RPBE run on copper arsenide Cu11As (space group P4/mmm), (0 0 1) slab finished: adsorption energy of H by RPBE = 0.05 eV, adsorption energy of CH3 by RPBE = 1.21 eV, adsorption energy of H less that of CH3 by RPBE = -1.16 eV